Simulation summary

When a 3-atom Ni cluster on θ-TaN(0001) terminated by one monolayer of NH in the next N positions (lowest-energy isomer identified, without surface reaction) is calculated with RPBE (remark: the same calculation in r2SCAN+rVV10 missed its lab check; a much lower form may have been missed; rests on an intact structure that is metastable against reacting with the surface; an idealized termination), the energy gain per atom on clustering of isolated adatoms (positive if clustering is favourable) is 0.33 eV, the binding energy of one atom to the rest of the adsorbed cluster, relative to an isolated adatom (positive if bound) is 0.83 eV, the energy per atom relative to the bulk metal is 2.07 eV and the E_b = (E_slab + n E_atom − E_cluster/slab)/n is 2.06 eV.